DFT results

rVV10 predicts that CuZn2AlTe4 (I-42m) has a volume of 29.2 A^3/atom.